DFT results

Calculations on Pd5Ge (space group No. 12) with HSE06 hybrid DFT yield a formation energy per atom of -0.42 eV atom⁻¹. With r2SCAN meta-GGA, we obtain for AgLaTe2 (space group No. 166) a formation energy per atom of -1.12 eV atom⁻¹.